First-principles data

r²SCAN run on TiTaIr2Co4 (P4mm, tetragonal), Ru_Ir, 1/8 substitution finished: energy of substitution = 0.73 eV
r2SCAN+SOC run on Ba3Pt7B2 (C2/m, monoclinic) finished: electronic density of states near the Fermi level (within about 0.4 eV) = 0.273 states/eV per atom
r2SCAN+SOC run on (11-20)-oriented HfZrN surface (P3m1, trigonal), d_slab = 4.8 Å finished: electronic density of states near the Fermi level (within about 0.2 eV) = 0.743 states/eV per atom
r2SCAN+SOC run on HfTaB4 (P6/mmm, hexagonal), Hf_Ta^{0}, cell size N_atoms = 54 finished: electronic density of states near the Fermi level (within about 0.4 eV) = 0.205 states/eV per atom